DFT results

Ti2Mn2Fe2GaAl in P-4m2; HSE06; calculated band gap: 0.00 eV
C$_{13}$H$_{18}$ClNO$_2$S in P$\bar{1}$; HSE06; calculated band gap: 5.15 eV
Pd$_3$Ag$_2$Au in P2$_1$/m; r²SCAN; calculated band gap: 0.00 eV
Rb2Te5 in C2/m; HSE06; calculated band gap: 0.83 eV